Simulation summary

CuZnCl$_{4}$ (P-4m2, tetragonal) | PBE+D3(BJ) | average volume per atom: 23.4 Å³/atom